Within DFT (PBEsol), a (010)-oriented surface of copper dialuminide in #65 (17.4 Å film) is found to have an avg. NN distance r_NN of 2.651 Å, a z_max − z_min of the slab's atomic positions of 15.96 Å and a shortest nearest-neighbor distance of 2.561 Å.
Mg3ZnGe2O8 in P-3m1 was studied in rigid-ion Morse (force field), where its Hill shear modulus equals 36.30 GPa, its Young's modulus (Voigt–Reuss–Hill average) equals 97.88 GPa, its elastic stiffness c11 equals 133.8 GPa, its elastic stiffness c12 equals 89.24 GPa, its elastic stiffness c13 equals 61.40 GPa and its elastic stiffness c33 equals 313.9 GPa.